First-principles data

Task: estimate the one-shot HSE06 on r2SCAN+rVV10 orbitals and geometries result for bulk cubic (Fm-3m) ZrO2 (remark: not checked against measurements).
Answer: total energy relative to the bulk m-phase (P21/c) 174.4 meV per cation